DFT results

Sc2RuZn2 (space group I4/mmm); r2SCAN; density of electronic states at εF: 0.28 per eV per atom
C16 Zr2Ni (space group I4/mcm); r2SCAN; density of electronic states at εF: 0.94 per eV per atom
Ti3In (space group I4/mmm); r2SCAN; density of electronic states at εF: 0.62 per eV per atom
Sc5HfRu6 (space group Immm); r2SCAN; density of electronic states at εF: 0.63 per eV per atom